Si-Cl scission by OH⁻ (aq., Si(SiH3)3-Cl cluster for post-halogen-etch Si), 3 additional explicit water molecules, 1 M etchant, direct pathway without adduct formation | r2SCAN-D4/SMD//B3LYP-D4 (remark: this method missed its lab check) | ΔG(separated reactants → reactant complex) at 25 °C: 41.9 kJ mol⁻¹ | ΔGPC relative to isolated reactants (T = 25 °C): -71.2 kJ mol⁻¹
aqueous cleavage of the Si-O bond of Si(CH2NH2)(OH)2-OSiH3 (a cluster model of a low-k film or a silane's monolayer) by F⁻, 3 additional explicit water molecules, 1 M etchant, associative mechanism | ωB97M-V/SMD//B3LYP-D4 (remark: this method missed its lab check) | ΔG(separated reactants → reactant complex) at 25 °C: -4.3 kJ mol⁻¹ | relative Gibbs energy of TS1 (Si-F formation, 25 °C, separated reactants taken as zero): 13.8 kJ mol⁻¹ | Gibbs free energy of the intermediate (adduct) relative to the separated reactants at 25 °C: 8.6 kJ mol⁻¹ | ΔG of TS2 vs. separated reactants (Si–O cleavage, 25 °C): 38.4 kJ mol⁻¹ | ΔGPC relative to isolated reactants (T = 25 °C): 10.5 kJ mol⁻¹